First-principles data

Within DFT (LDA), a substitutional S impurity at the N site (site 3 of 4) in Y3Sc4N7 in No. 71 (substituted fraction x = 1/14) is found to have a calculated gap between filled and empty levels of 0.000 eV.
Within DD-RSH-CAM, a substitutional Mn impurity at the Si site in Cu2ZnSiSe4 in No. 31 (substituted fraction x = 1/4) is found to have a calculated gap between filled and empty levels of 0.000 eV, a net spin moment of the cell of 3 μB and a largest spin moment on one atom of 4.455 μB.
Within DFT (LDA), a neutral P-on-In antisite defect (next to 3 P and 1 Sb) in In2GaPSb2 in No. 156 (cell size N_atoms = 24) is found to have a calculated gap between filled and empty levels of 0.000 eV.
Cu4Zn2Sn2TeS5Se2 in P1 (middle pair) was studied in DFT-PBEsol, where its calculated gap between filled and empty levels equals 0.024 eV.
Within hybrid DFT (HSE06), a substitutional Y impurity at the Ba site in Ba2LaRuO6 in No. 148 (substituted fraction x = 1/6) (remark: not the ground state) is found to have a calculated gap between filled and empty levels of 0.076 eV, a net spin moment of the cell of 8 μB and a largest spin moment on one atom of 1.824 μB.
A neutral Pb-on-Te antisite defect in ordered PbS0.5Te0.5 in No. 166 (cell size N_atoms = 32) was studied in r2SCANh (remark: doubtful: the moment doesn't fit the electron count, so bands are partly filled on this k-mesh), where its calculated gap between filled and empty levels equals 0.000 eV, its net spin moment of the cell equals 0.750 μB and its largest spin moment on one atom equals 0.173 μB.
Within hybrid DFT (HSE06), neutral interstitial Hg in CdHg3Zn2Te6 in No. 6 (cell size N_atoms = 24) (remark: doubtful: the run may have ended in a false, metastable or unconverged electronic or spin state) is found to have a calculated gap between filled and empty levels of 0.000 eV.
A substitutional Ga impurity at the Sn site in RbCrSnSe4 in No. 6 (substituted fraction x = 1/4) was studied in r2SCAN+rVV10, where its calculated gap between filled and empty levels equals 0.000 eV.
A substitutional Cl impurity at the O site (site 2 of 7) in Mg4Zn3O7 in No. 44 (14.3% Cl-doped) was studied in WC, where its calculated gap between filled and empty levels equals 0.000 eV.
A neutral vacancy on the In sublattice (site 1 of 4) in In4NP2As in No. 6 (cell size N_atoms = 32) was studied in hybrid DFT (HSE06), where its calculated gap between filled and empty levels equals 0.000 eV.
A substitutional Ge impurity at the Te site in chalcopyrite AgAlTe2 (substituted fraction x = 1/16) was studied in DD-RSH-CAM, where its calculated gap between filled and empty levels equals 1.206 eV.
A substitutional Ge impurity at the P site (site 1 of 3) in Al2B6N5P3 in No. 156 (8.33% Ge-doped) was studied in hybrid DFT (HSE06), where its calculated gap between filled and empty levels equals 0.000 eV.
Within DFT-PBEsol, ordered InP0.125As0.875 in No. 8 is found to have a calculated gap between filled and empty levels of 0.000 eV.
A substitutional Ni impurity at the Cr site in InCrO2 in No. 166 (substituted fraction x = 1/7) was studied in hybrid DFT (HSE06), where its calculated gap between filled and empty levels equals 0.000 eV, its net spin moment of the cell equals 19 μB and its largest spin moment on one atom equals 2.873 μB.
Within DFT (r2SCAN), a substitutional W impurity at the Sn site in Cu2ZnSnSe4 in No. 121 (substituted fraction x = 1/4) (remark: doubtful: the moment doesn't fit the electron count, so bands are partly filled on this k-mesh) is found to have a calculated gap between filled and empty levels of 0.000 eV.
Within LC-ωPBE, a substitutional Si impurity at the P site (site 2 of 3) in Ga4NP3 in No. 160 (substituted fraction x = 1/12) is found to have a calculated gap between filled and empty levels of 0.000 eV.
Within r2SCAN0, Ba2V3O9 in No. 4 is found to have a calculated gap between filled and empty levels of 4.106 eV and a largest spin moment on one atom of 1.031 μB.
Within hybrid DFT (HSE06), a substitutional Zr impurity at the Mo site in alpha-MoO3 in No. 62 (12.5% Zr-doped) is found to have a calculated gap between filled and empty levels of 1.474 eV.
Within DSH, a substitutional Mg impurity at the Al site (site 2 of 4) in Ga2Al4AsSb5 in No. 156 (substituted fraction x = 1/16) is found to have a calculated gap between filled and empty levels of 0.000 eV.
Within DFT-PBEsol, a neutral Te-on-Cd antisite defect (site 4 of 8) in Cd8S6SeTe in No. 160 (cell size N_atoms = 48) is found to have a calculated gap between filled and empty levels of 0.000 eV.
Within DFT-PBEsol, a neutral vacancy on the As sublattice (next to 4 In) in ordered In0.625Ga0.375As in No. 156 (cell size N_atoms = 32) is found to have a calculated gap between filled and empty levels of 0.000 eV.
Within DFT-PBEsol, a neutral vacancy on the Cl sublattice (8-fold site) in Y2NCl3 in No. 60 (cell size N_atoms = 24) is found to have a calculated gap between filled and empty levels of 0.000 eV.
Within PBE0, Mn substituting for Au in Rb2AuBi in Cmcm (1 in 8) is found to have a calculated gap between filled and empty levels of 0.907 eV, a net spin moment of the cell of 4 μB and a largest spin moment on one atom of 4.506 μB.
Within HSE06+D3(BJ), a substitutional Zn impurity at the In site in InSiTe3 in No. 162 (substituted fraction x = 1/6) is found to have a calculated gap between filled and empty levels of 0.000 eV.
Within DFT (LDA), ordered In0.8Ga0.2N in No. 44 is found to have a calculated gap between filled and empty levels of 0.020 eV.
A substitutional Ta impurity at the In site in α-CuInSe2 (substituted fraction x = 1/8) was studied in r2SCAN+D3(BJ), where its calculated gap between filled and empty levels equals 0.000 eV.
Within hybrid DFT (HSE06), a neutral vacancy on the S sublattice (site 2 of 2) in Pb6S2SeTe3 in No. 5 (cell size N_atoms = 36) is found to have a calculated gap between filled and empty levels of 0.181 eV.
Within DFT-PBEsol, a substitutional Ge impurity at the P site (site 7 of 7) in In4Ga3P7 in No. 160 (substituted fraction x = 1/21) (remark: doubtful: it relaxed to a cell whose proportions differ from the given one's by over 8%) is found to have a calculated gap between filled and empty levels of 0.000 eV.
As substituting for Mg (6-fold site) in Mg2TiO4 in P4122 (1 in 8) was studied in r2SCAN+SOC, where its calculated gap between filled and empty levels equals 0.555 eV.
A substitutional O impurity at the F site in RuAgF6 in No. 163 (2.78% O-doped) was studied in hybrid DFT (HSE06), where its calculated gap between filled and empty levels equals 1.875 eV, its net spin moment of the cell equals 17 μB and its largest spin moment on one atom equals 1.894 μB.
Within r2SCAN+rVV10, a substitutional Pt impurity at the Cu site in stannite Cu2ZnGeSe4 (substituted fraction x = 1/8) is found to have a calculated gap between filled and empty levels of 0.000 eV.
Within optB86b-vdW, InBiO4 in No. 65 (remark: doubtful: the k-points may have missed a band edge, or a crossing of bands) is found to have a calculated gap between filled and empty levels of 0.153 eV.